Computed values

[EAM (force field)] Co3Pt3Ni in #160: elastic tensor component C44 = 59.75 GPa, VRH Poisson's ratio = 0.362, longitudinal wave speed cL in a polycrystal = 4.379 km s⁻¹, transverse elastic wave velocity in the polycrystal = 2.034 km s⁻¹, ΘD (elastic) = 291.5 K
[PET-OMat-S (machine-learned potential)] Mg6RhAg in I4/mmm: elastic tensor component C44 = 47.86 GPa, VRH Poisson's ratio = 0.282, longitudinal wave speed cL in a polycrystal = 4.758 km s⁻¹, transverse elastic wave velocity in the polycrystal = 2.619 km s⁻¹, ΘD (elastic) = 323.1 K
[PET-OMat-S (machine-learned potential)] Mn3Fe3Ni4 in P4/mmm: elastic tensor component C44 = 128.2 GPa, VRH Poisson's ratio = 0.188, longitudinal wave speed cL in a polycrystal = 5.109 km s⁻¹, transverse elastic wave velocity in the polycrystal = 3.168 km s⁻¹, ΘD (elastic) = 465.5 K
[SevenNet-0 (machine-learned potential)] CaZnCl4 in #88: elastic tensor component C44 = 8.85 GPa, frequency of the highest optical mode at Γ in the computed cell = 279.0 cm-1, VRH Poisson's ratio = 0.343, longitudinal wave speed cL in a polycrystal = 4.211 km s⁻¹, transverse elastic wave velocity in the polycrystal = 2.057 km s⁻¹, ΘD (elastic) = 237.5 K
[DFT (PBEsol)] Mg2MnPd3 in #164 (remark: not the ground state): elastic tensor component C44 = 14.94 GPa, largest on-site spin moment = 3.944 μB
[DFT (PBEsol)] TiAg4 in #87: elastic tensor component C44 = 78.23 GPa, VRH Poisson's ratio = 0.338, longitudinal wave speed cL in a polycrystal = 4.467 km s⁻¹, transverse elastic wave velocity in the polycrystal = 2.210 km s⁻¹, ΘD (elastic) = 291.1 K
[PET-MAD-S 1.6 (machine-learned potential)] MoRu7 in #187: elastic tensor component C44 = 102.7 GPa, VRH Poisson's ratio = 0.295, longitudinal wave speed cL in a polycrystal = 5.779 km s⁻¹, transverse elastic wave velocity in the polycrystal = 3.116 km s⁻¹, ΘD (elastic) = 432.0 K
[DFT (PBEsol)] MnTe4 in #124 (remark: not the ground state): elastic tensor component C44 = -9.27 GPa, frequency of the highest optical mode at Γ in the computed cell = 164.4 cm-1, largest on-site spin moment = 3.025 μB
[MACE-MPA-0 (machine-learned potential)] In8PAs7 in #160: elastic tensor component C44 = 18.45 GPa, VRH Poisson's ratio = 0.327, Vickers hardness HV from an empirical formula = 3.228 GPa
[DFT (PBEsol)] Mg6LaCu2 in #123: elastic tensor component C44 = 30.76 GPa, VRH Poisson's ratio = 0.329
[MACE-MPA-0 (machine-learned potential)] Hf10Ga6N in #162: elastic tensor component C44 = 76.05 GPa, VRH Poisson's ratio = 0.240, longitudinal wave speed cL in a polycrystal = 4.325 km s⁻¹, transverse elastic wave velocity in the polycrystal = 2.530 km s⁻¹, ΘD (elastic) = 318.1 K
[PET-OMat-S (machine-learned potential)] Y3Cu2In3 in #189: elastic tensor component C44 = 42.17 GPa, VRH Poisson's ratio = 0.315, longitudinal wave speed cL in a polycrystal = 3.866 km s⁻¹, transverse elastic wave velocity in the polycrystal = 2.009 km s⁻¹, ΘD (elastic) = 234.9 K